| compound | space group | functional | result |
|---|---|---|---|
| In2AlP2Sb | I-4m2 | GGA-PBE | formation energy per atom -0.24 eV/atom |
| Mg₂SSe | P3m1 | HSE06+D3(BJ) | computed band-gap energy 3.84 eV |